Computed values

We ran r2SCAN+U on monoclinic VTa2O6 (C2/m, no. 12) (temperature: 600 K) and found that its median MFP of heat-carrying phonons is 9.6 nm, its median v_g (heat carriers) is 2.8 km/s and its median phonon lifetime (heat-carrying modes) is 3.4 ps.

When α-Al2SrO4 (temperature: 600 K) is calculated with r2SCAN meta-GGA, the median MFP of heat-carrying phonons is 11 nm, the median v_g (heat carriers) is 3.0 km/s and the median phonon lifetime (heat-carrying modes) is 3.2 ps.